Computed values

clean Ru(0001), ordered monolayer of the carboxylic acid C7HF5O2 (R-COOH → RCOO* + ½ H2, R = pentafluorophenyl), grafting density 3.97 molecules/nm², 2 per simulation cell by rev-vdW-DF2 (remark: this kind of calculation missed its lab check; such tilts were far too large) → mean tilt of the tails from the surface normal 5.5 degrees
H/Ge(111) (1 ML, on-top sites), ordered monolayer of the alkyne C12H5F17 (Ge-H* + R-C≡CH → Ge-CH=CHR*, R = 1H,1H,2H,2H-perfluorodecyl), grafting density 3.61 molecules/nm², 2 per simulation cell by rev-vdW-DF2 (remark: this kind of calculation missed its lab check; such tilts were far too large) → mean tilt of the tails from the surface normal 30.5 degrees
bare tetragonal SrTiO3(001), TiO2-ended, ordered monolayer of the alcohol C8H18O (R-OH → RO* + H*, R = octyl, H* on a surface anion), grafting density 4.95 molecules/nm², 3 per simulation cell by rev-vdW-DF2 (remark: this kind of calculation missed its lab check; such tilts were far too large) → mean tilt of the tails from the surface normal 27.3 degrees